[r2SCAN + SOC] Hf2Ni9Zn in P4/mmm: magnetocrystalline anisotropy coefficient = 0.11 MJ/m³, magnetic anisotropy ΔE = 0.10 meV per magnetic atom